DFT results

1. clean Ru(0001), reaction MoCl5 → MoCl4* + Cl* at a full inhibitor layer of 3-hexyne (bound by hexyne → C6H9* + ½ H2; 3.2 per nm²), less one molecule per cell,, in-plane cell area 1.57 nm², pressure of the gas 10 Pa: transition-state theory on r2SCAN+rVV10 (remark: not checked against measurements; an unconfirmed saddle; with estimated vibrations) log10 of the net rate per site in s⁻¹, ignoring competing reactions (250 °C) 4.1, log10 of the net rate per site in s⁻¹, ignoring competing reactions (400 °C) 4.1, log10 of the net rate per site in s⁻¹, ignoring competing reactions (550 °C) 4.0
2. restructured a-InGaZnO4 with OH groups after adsorption of 5.2 HCl molecules per nm², removal of one surface atom as H2O(g), 1.16 nm² supercell: r2SCAN+rVV10 (remark: not checked against measurements; a rebuilt layer, which a real surface needn't reach; an upper bound; one patch of a glass that a learned potential made) removal energy (at the easiest site found, with any ligands taken from the surface) 0.80 eV
3. N in an interstitial site at the commensurate Al3Sc(111)/low-quartz SiO2(0001) interface with O termination on the SiO2 side, one impurity atom per 0.87 nm², near-coincidence match of 3:4 surface cells, in-plane rotation 30°, misfit accommodated by straining SiO2 1.7% and 1.7%: DFT-PBEsol (remark: not checked against measurements; an idealized interface, with no sites tried inside the SiO2; the partner has distorted; a lower structure may exist) segregation energy from an interstitial site in bulk Al3Sc (negative if bound) (most stable site) -1.57 eV
4. β-gallium sesquioxide, vacancy–F complex (Va_Ga–F_O), charge -2, on the Ga site with 4 O at 1.84 to 1.87 Å, the Ga site with 4 O at 1.84 to 1.87 Å, the Ga site with 4 O at 1.84 to 1.87 Å and the O site with 3 Ga at 1.84 to 1.94 Å: DFT-r2SCAN Bader charge of Ga (one atom 0.9 Å from the defect's centre) 2.00 e, Bader charge of O (mean over 3 atoms 1.6 Å from the defect's centre) -1.32 e, Bader charge of Ga (one atom 2.5 Å from the defect's centre) 1.96 e, Bader charge of O (one atom 2.5 Å from the defect's centre) -1.29 e, Bader charge of O (mean over 2 atoms 2.6 Å from the defect's centre) -1.30 e, Bader charge of O (one atom 2.7 Å from the defect's centre) -1.32 e